First-principles data

Formula & Case & Method & Remark & Isotropic ⁹¹Zr HFCC [MHz] \\
\hline
m-ZrO$_2$ & Zr-site Mo, charge -1, spin 3/2, about C1 symmetry, nucleus: Zr with 7 O at 2.06 to 2.27 Å, 3.18 Å from the atom with the most spin & PBEsol on HSE06 geometries & hardly checked against measurements for such a metal; the isotropic part is numerically unsure by about 3 MHz; the isotropic part lacks core polarization & -5.13 \\